Calculated properties

- beta-Si3N4 in P63/m, Al on Si's site next to a vacancy of N, charge +1, spin 1/2, on the N site with 3 Si at a mean 1.73 Å, about Cs symmetry, nucleus: N with 3 Si at 1.69 to 1.76 Å, 1.69 Å from the atom with the most spin: HSE06 hybrid DFT (remark: this charge is never the stable one) ¹⁴N isotropic hyperfine coupling constant 17.4 MHz, ¹⁴N anisotropic hyperfine constant b (A∥ = a + 2b) 3.19 MHz, C$_{Q}$(¹⁴N) -2.03 MHz, η$_{Q}$ 0.17, spin density integrated over the atom's Voronoi cell 0.063 electrons, s contribution to the site's PAW-sphere spin magnetisation 0.006 electrons